ordered Ba0.5Sr0.5TiO3 (P4/mmm, tetragonal) (P4/mmm ordering, 67% unlike pairs) was studied in SevenNet-0 (machine-learned potential), where its volume equals 13 Å^3/atom.
Within DFT (PBEsol), Si7C (P-43m, cubic) is found to have a lattice parameter a of 5.162 Å, a mass density of 2.519 g/cm^3, a mean nearest-neighbour distance of 2.122 Å, a shortest C–neighbor distance in the first coordination shell of 2.001 Å and a maximum first-shell bond length around carbon of 2.001 Å.
Within r2SCAN meta-GGA, thorium sulfide (ThS2) (Pnma, orthorhombic) (at the lattice parameters of ThSe2) (remark: without LO-TO splitting) is found to have an ω_max(Γ) of 298 1/cm.
ZrTi3Si4 (Pm) (-3% uniaxial strain along [010]) was studied in DFT (PBEsol), where its DOS within ~0.2 eV of E_F equals 0.335 states/eV per atom.
Within PBE0@PBE, beta-NaFeO2-type LiInSe2 is found to have a computed energy gap of 3.1 eV. Measurements on LiInSe2 (Pna21) find a band gap of 2.83 eV (298 K).
titanium cobalt germanide (TiCoGe2) (Pmn21, orthorhombic) was studied in DFT (PBEsol), where its mass density equals 7.509 g/cm^3, its mean nearest-neighbour distance equals 2.439 Å, its lattice parameter a equals 3.877 Å, its unit-cell edge length b equals 5.711 Å, its c lattice constant equals 5.035 Å and its mean distance between the cobalt site and the 6 closest atoms equals 2.448 Å.
GeSb2S4 (R-3m, rhombohedral) ((0001)-plane biaxial strain: -0.5%) was studied in DFT-LDA, where its volume equals 21 Å^3/atom.
Ca2AuSbS4 (Pmmm, orthorhombic) (external pressure of 1.5 GPa) was studied in r2SCAN meta-GGA, where its DOS within ~0.2 eV of E_F equals 0.085 states/eV per atom.
hexagonal NiTe was studied in DFT (PBE), where its DOS within ~0.2 eV of E_F equals 0.601 states/eV per atom and its Fermi-surface average of v_F equals 4.881 10⁵ m/s.
Within DFT (PBE), Mg6CdZnO8 (P4/mmm) (+0.75% biaxial strain in the (001) plane) is found to have a lattice parameter a of 4.396 Å, a c lattice constant of 8.627 Å, a mass density of 4.497 g/cm^3, a mean nearest-neighbour distance of 2.117 Å, a shortest O–neighbor distance in the first coordination shell of 2.012 Å and a maximum first-shell bond length around oxygen of 2.302 Å.
Within EAM (force field), Fe4MgPb intermetallic (P-6m2, hexagonal) (external pressure of 10 GPa) is found to have a volume of 15 Å^3/atom.
Within LAK, zinc tin nitride (ZnSnN2) (Pmc21, orthorhombic) is found to have a volume of 14 Å^3/atom.